O-site vacancy in 5:1 In:Zn amorphous oxide (cation atomic ratio), 21 sampled electron trap sites, EF at the CBM / r²SCAN (remark: a learned potential made the glass; not checked against measurements) / site fraction with stable q = 0: 5 %
an O vacancy in amorphous In-Al oxide (In:Al = 2:1), 10 sampled sites that can trap electrons, Fermi level at the conduction band minimum / DD-PBE0 (remark: a learned potential made the glass; not checked against measurements) / site fraction with stable q = 0: 70 % / site fraction with stable q = +2: 30 %